| Crystal | Space group | Method | Result |
|---|---|---|---|
| La2TmMg | No. 123 | DFT (PBE) | density 6.07 g/cm³; energy above competing phases 70 meV/atom; states at Fermi level 1.39 per eV per atom |
| MnTcO3 | No. 155 | r2SCAN+U | density 5.93 g/cm³; energy above competing phases 28 meV/atom |
| EuZnBi2 | No. 139 | r2SCAN+rVV10 | density 9.61 g/cm³; energy above competing phases 33 meV/atom; cohesive energy 2.85 eV/atom; states at Fermi level 0.35 per eV per atom |
| NaMnF4 | No. 15 | r2SCAN+U | density 3.48 g/cm³; energy above competing phases 25 meV/atom |